[r2SCAN+U] LiMn(CO3)2 (P-1): Li-induced volumetric strain with respect to the empty framework = 2.8 %, mean deinsertion voltage from the starting composition to the Li-free host = 4.52 V, average binding energy of the Li atoms = 4.52 eV atom⁻¹, energy of the fully Li-extracted structure relative to competing phases = 61 meV/atom, energy above the convex hull with all lithium removed = 61 meV/atom
[r2SCAN+U] monoclinic Fe5 Li4 O24 P6 (Pc, No. 7): Li-induced volumetric strain with respect to the empty framework = 4.2 %, mean deinsertion voltage from the starting composition to the Li-free host = 4.97 V, average binding energy of the Li atoms = 4.97 eV atom⁻¹, energy of the fully Li-extracted structure relative to competing phases = 107 meV/atom, energy above the convex hull with all lithium removed = 107 meV/atom
[r2SCAN+U] orthorhombic LiMnO2: Li-induced volumetric strain with respect to the empty framework = 16.0 %, mean deinsertion voltage from the starting composition to the Li-free host = 3.74 V, average binding energy of the Li atoms = 3.74 eV atom⁻¹, energy of the fully Li-extracted structure relative to competing phases = 193 meV/atom, energy above the convex hull with all lithium removed = 193 meV/atom
[r2SCAN+U] triclinic Co2 Li3 O11 P3 (P1, No. 1), element: Li: Li-induced volumetric strain with respect to the empty framework = 12.7 %